According to rev-vdW-DF2, Al(CH2CHCH2)Cl* → Al(CH2CHCH2)* + Cl* on Al/Co-terminated CoAl(110) has a Al-Cl distance in the transition state (breaking bond) of 2.35 Å, a magnitude of the transition state's imaginary frequency (rigid slab) of 39 cm-1, a net Bader charge on the adsorbate in the transition state of -0.10 e and a zero-point correction to the forward barrier of -0.06 eV.
At the rev-vdW-DF2 level, AlHCl2* → AlHCl* + Cl* on Al/Sc-terminated Al3Sc(111) shows a Al-Cl distance in the transition state (breaking bond) of 2.39 Å, a magnitude of the transition state's imaginary frequency (rigid slab) of 2 cm-1, a net Bader charge on the adsorbate in the transition state of -0.90 e and a zero-point correction to the forward barrier of -0.02 eV.
According to rev-vdW-DF2, the reaction AlCpCl2* → AlCpCl* + Cl* on Al-terminated Al3Ti(110) has a Al-Cl distance in the transition state (breaking bond) of 3.21 Å, a magnitude of the transition state's imaginary frequency (rigid slab) of 54 cm-1, a net Bader charge on the adsorbate in the transition state of -1.51 e and a zero-point correction to the forward barrier of -0.01 eV.